Nb4SiCN2 (space group C2/m), +4.5% biaxial strain in the (001) plane by SCAN => DOS within ~0.2 eV of EF 0.448 states/eV per atom
Al3B2As3N2 (space group R3m), at 4 GPa by GGA-PBE => DOS within ~0.2 eV of EF 0.284 states/eV per atom
trigonal VSSe (space group No. 164) by LDA => D(EF) 0.829 states/eV per atom, spin polarisation of the electronic states near the Fermi level -11.47 %, largest atomic spin magnetic moment 0.457 Bohr magnetons
rhombohedral GaBN2 (space group No. 160), at 5 GPa by LDA (remark: without LO-TO splitting) => ω_max(Γ) 1107 cm-1
InGa5N6 (space group Cm), -1% biaxial strain in the (001) plane by GGA-PBEsol => calculated bandgap energy 1.27 eV
Y3ScMg4 (space group Im-3m) by PET-OMat-S (machine-learned potential) => bulk elastic modulus 42 GPa
HfSi7C8 (space group P3m1), on the lattice of GeSi7C8 by LDA (remark: without LO-TO splitting) => ω_max(Γ) 975 cm-1
w-BN (space group No. 186), under biaxial strain of -3% in the (10-10) plane, other dimensions fixed by GGA-PBEsol => total energy per atom referenced to zero strain 38.30 meV per atom, mean in-plane stress σ∥ (positive = tensile) -36.45 GPa